r2SCAN+rVV10 gives a Si atom (in C3H9Si; bonded to 3 C, and to Pt of the surface) of reacted SiHMe3 (split into C3H9Si (on Pt) and H (on Pt)) on bare Pt(111) (coverage 0.94 per nm²) (remark: other products may be lower) a d_Si-C of 1.87 Å, a bond length between adsorbate Si and surface Pt of 2.37 Å and a z coordinate relative to the highest non-hydrogen atom of the slab without adsorbate of 2.6 Å.